First-principles data

Formula & Space group & Functional & Result \\
\hline
Ru$_2$Ca & P6$_3$/mmc & r²SCAN & m(Ca) -0.04 Bohr magnetons \\
ZrU$_2$Cs$_2$Se$_6$ & C2/m & r²SCAN+rVV10 & m(U) 2.52 Bohr magnetons; m(Zr) 0.24 Bohr magnetons \\
RbEuSe$_2$O$_8$ & C2/m & r²SCAN & m(Eu) 5.95 Bohr magnetons \\
IrNi$_2$ & C2/m & r²SCAN & m(Ir) 0.72 Bohr magnetons \\
ReAg$_3$Br$_6$Cl$_2$ & C2/m & r²SCAN+rVV10 & m(Re) 1.69 Bohr magnetons; m(Cl) -0.07 Bohr magnetons \\
TiV$_3$Sb$_2$P$_6$O$_{24}$ & P1 & r²SCAN+U & m(Ti) 0.70 Bohr magnetons \\
TiCeNa$_2$S$_4$ & P2/m & r²SCAN & m(Ce) 0.91 Bohr magnetons; m(Ti) 0.88 Bohr magnetons \\
Mg$_2$Ag$_2$AsO$_6$ & C2/m & r²SCAN & m(Ag) 0.17 Bohr magnetons \\
NbRuB & P-62m & r²SCAN & m(Ru) 0.09 Bohr magnetons \\
Hf2FeCoIr2In2 & P-4m2 & r²SCAN & m(Hf) -0.05 Bohr magnetons; m(Fe) 2.50 Bohr magnetons; m(Co) -1.60 Bohr magnetons \\
C$_{24}$H$_{18}$CuN$_2$O$_8$ & P-1 & r²SCAN+rVV10 & m(N) 0.05 Bohr magnetons; m(Cu) 0.65 Bohr magnetons \\
Bi$_3$Eu$_5$ & P6$_3$/mcm & r²SCAN+rVV10 & m(Bi) -0.12 Bohr magnetons \\
TiSc$_3$Mg$_2$S$_8$ & R-3m & r²SCAN & m(Ti) 0.78 Bohr magnetons \\
RhCe & Cmcm & r²SCAN & m(Ce) 0.30 Bohr magnetons; m(Rh) -0.05 Bohr magnetons \\
CuRhMn$_2$ & Pmm2 & r²SCAN & m(Rh) -0.11 Bohr magnetons; m(Cu) 0.06 Bohr magnetons \\
VInNa$_2$F$_6$ & P1 & r²SCAN+U & m(V) 1.53 Bohr magnetons \\
La2FeO5 & Pnma & r²SCAN+U & m(Fe) 3.24 Bohr magnetons \\
Ti$_2$LiCl$_6$ & C2/m & r²SCAN+U+rVV10 & m(Ti) 1.19 Bohr magnetons \\
monoclinic YbEuI4 & P2/m, monoclinic & r²SCAN+rVV10 & m(Eu) 6.93 Bohr magnetons \\
Ru$_2$RaXe$_5$F$_{22}$ & Fmmm & r²SCAN & m(Ru) 1.62 Bohr magnetons \\
Cs$_3$PuO$_4$(OH)$_2$·H$_2$O & P2$_1$/c & r²SCAN & m(Pu) 0.96 Bohr magnetons \\
Pu$_3$YN$_4$ & Cmmm & r²SCAN & m(Y) 0.06 Bohr magnetons \\
Sc4Ni2Pd & R-3m & r²SCAN & m(Ni) 0.12 Bohr magnetons \\
MnNi$_3$Mg$_3$O$_8$ & R-3m & r²SCAN+U & m(Ni) 1.70 Bohr magnetons; m(Mn) -2.66 Bohr magnetons \\